First-principles data

[HISS] Cl on O's site in amorphous InGaZnO4, at an O site originally bonded to In at 2.06 Å, Zn at 2.16 Å, In at 2.21 Å, In at 2.24 Å (remark: a learned potential made the glass; not checked against measurements; one site in one model; includes a lasting rearrangement of the glass): Fermi level, counted upwards from the conduction band minimum, at which the ion takes two electrons and parts into a neutral O vacancy and a distant ion (charge +1) = -0.07 eV
[HSE06 (relaxed in HSE06)] chlorine substituting for oxygen in amorphous gallium zinc oxide with Ga:Zn = 2:1, O site, first coordination shell in the undefected structure: 2 Ga (1.83, 1.84 Å) + 1 Zn (2.02 Å) (remark: a learned potential made the glass; not checked against measurements; one site in one model; includes a lasting rearrangement of the glass): Fermi level, counted upwards from the conduction band minimum, at which the ion takes two electrons and parts into a neutral O vacancy and a distant ion (charge +1) = 0.10 eV